DFT results

Task: estimate the r2SCAN meta-GGA result for the (331) surface of Zn8TeSe7 in F-43m.
Answer: specific surface energy 0.53 J m⁻²

Q: What does r2SCAN meta-GGA give for rhombohedral Ti2B2C(01-18) surface in R-3m?
A: The specific surface energy is 3.07 J m⁻².

Task: estimate the r2SCAN+rVV10 result for rhombohedral PbBi2Te2Se2(0001) surface in R-3m.
Answer: specific surface energy 0.15 J m⁻²

Task: estimate the r2SCAN meta-GGA result for the (01-15) surface of CaScTa2O3N3 in R3 (remark: may be polar).
Answer: specific surface energy 1.86 J m⁻²

Q: What does r2SCAN+rVV10 give for C40 tantalum disilicide(10-13) surface?
A: The specific surface energy is 2.67 J m⁻².

Q: What does r2SCAN+rVV10 give for the (102) surface of In2GeSe in I-42d?
A: The specific surface energy is 0.64 J m⁻².

Q: What does r2SCAN meta-GGA give for defect chalcopyrite zinc aluminum telluride(1 0 1) surface (remark: may be polar)?
A: The specific surface energy is 0.39 J m⁻².

Task: estimate the GGA-PBEsol result for hexagonal Hf12Ti8Be2Ga5Sb9(11-20) surface in P-62m.
Answer: specific surface energy 1.71 J m⁻²

Task: estimate the r2SCAN meta-GGA result for monoclinic SrCa6Pd3O12(1 1 -1) surface in P2/c.
Answer: specific surface energy 0.91 J m⁻²

Q: What does r2SCAN meta-GGA give for the (015) surface of BaPbS3 in Pnma (remark: perhaps lowered by a distortion)?
A: The specific surface energy is 0.16 J m⁻².

Task: estimate the r2SCAN meta-GGA result for hexagonal W5B4C3(10-11) surface in P-6m2.
Answer: specific surface energy 3.83 J m⁻²

Task: estimate the r2SCAN meta-GGA result for tetragonal ErScZr2Ru4(1 1 3) surface in P4/mmm.
Answer: specific surface energy 2.33 J m⁻²

Q: What does r2SCAN meta-GGA give for monoclinic Ti2Ta2O9(1 1 -1) surface in C2/m?
A: The specific surface energy is 0.76 J m⁻².

Q: What does r2SCAN meta-GGA give for the (01-12) surface of TmBiO3 in R3c?
A: The specific surface energy is 0.79 J m⁻².

Q: What does r2SCAN meta-GGA give for the (011) surface of ScIrAl in Cmcm?
A: The specific surface energy is 1.68 J m⁻².

Task: estimate the r2SCAN meta-GGA result for monoclinic PtGaS(1 0 0) surface in P21/c.
Answer: specific surface energy 0.56 J m⁻²

Q: What does r2SCAN meta-GGA give for hexagonal ZrTa2B6(10-13) surface in P6/mmm?
A: The specific surface energy is 2.03 J m⁻².

Q: What does r2SCAN meta-GGA give for cubic Zn3WN4(3 3 1) surface in P-43m (remark: may be polar)?
A: The specific surface energy is 1.89 J m⁻².

Task: estimate the r2SCAN meta-GGA result for the (107) surface of BePt4S5 in I-4m2 (remark: may be polar).
Answer: specific surface energy 1.17 J m⁻²

Q: What does r2SCAN meta-GGA give for cubic ZrCuZn2(2 1 1) surface in Fm-3m (remark: perhaps lowered by a distortion)?
A: The specific surface energy is 1.50 J m⁻².

Task: estimate the r2SCAN+rVV10 result for trigonal KLaCd2Te2S2(01-12) surface in P-3m1.
Answer: specific surface energy 0.47 J m⁻²

Task: estimate the r2SCAN+rVV10 result for the (110) surface of TaIrGe in F-43m.
Answer: specific surface energy 2.88 J m⁻²

Task: estimate the r2SCAN+U result for monoclinic K2ZnV2O7(0 1 0) surface in C2/c.
Answer: specific surface energy 0.31 J m⁻²

Task: estimate the r2SCAN meta-GGA result for calcium metagermanate perovskite(2 1 0) surface in Pnma.
Answer: specific surface energy 1.28 J m⁻²

Q: What does r2SCAN meta-GGA give for orthorhombic Ba2Ge(1 0 0) surface in Pnma?
A: The specific surface energy is 0.51 J m⁻².

Task: estimate the r2SCAN+rVV10 result for the (100) surface of Sr2ZnAs2 in Ibam.
Answer: specific surface energy 0.73 J m⁻²

Q: What does r2SCAN+rVV10 give for orthorhombic Cs2TlAs3P4(1 0 0) surface in Pnma?
A: The specific surface energy is 0.29 J m⁻².

Task: estimate the r2SCAN meta-GGA result for rhombohedral ordered Ga0.5Al0.5F3(01-12) surface in R-3.
Answer: specific surface energy 0.96 J m⁻²

Q: What does r2SCAN meta-GGA give for cubic Cs2Ba2Mg7Ga4F24(1 0 0) surface in Fd-3m?
A: The specific surface energy is 0.41 J m⁻².

Q: What does r2SCAN+rVV10 give for the (012) surface of Rb3CuO2F2 in Pmma?
A: The specific surface energy is 0.19 J m⁻².

Q: What does r2SCAN+rVV10 give for monoclinic Cs2HgSiTe4(0 1 0) surface in C2?
A: The specific surface energy is 0.16 J m⁻².

Task: estimate the r2SCAN meta-GGA result for cubic La3Sc2Al3O12(2 1 1) surface in Ia-3d (remark: may be polar).
Answer: specific surface energy 1.70 J m⁻²